Simulation summary

## pristine p(2×2)-reconstructed Si(100) with buckled dimers, surface Si atom (bonded to 3 Si, and to Cl of the adsorbate; 0.3 Å below the adsorbate-free surface's top heavy atom; one of 2 alike) beside reacted Cl2 (split into 2 × Cl (on Si)), coverage 0.85 per nm²
r2SCAN+rVV10 results
remark: other products may be lower
shortest Si–Si bond: 2.36 angstrom
Si-Si bond length (max): 2.41 angstrom
length of the Si-Cl bond to the adsorbed species: 2.07 angstrom

## bare TiSi2 (001) substrate (C54 phase), surface Si atom (bonded to 2 Si and 4 Ti, and to S of the adsorbate; 0.2 Å above the adsorbate-free surface's top heavy atom) beside reacted SF6 (split into F3S (on Si) and 3 × F (on Ti)), coverage 0.64 per nm²
r2SCAN+rVV10 results
remark: the thin slab distorts; the surface is metastable, as it has a lower form; other products may be lower
shortest Si–Si bond: 2.55 angstrom
Si-Si bond length (max): 2.57 angstrom
distance from Si to its nearest bonded Ti neighbour: 2.65 angstrom
Si-Ti bond length (max): 2.92 angstrom
length of the Si-S bond to the adsorbed species: 2.52 angstrom

## bare Si0.5Ge0.5(100) slab with surface dimers buckled in a p(2 × 2) pattern, surface Si atom (bonded to 2 Si and Ge; 0.9 Å below the surface's top heavy atom)
r2SCAN+rVV10 results
remark: one random arrangement of the alloy
shortest Si–Si bond: 2.32 angstrom
Si-Si bond length (max): 2.33 angstrom
length of the Si–Ge bond: 2.46 angstrom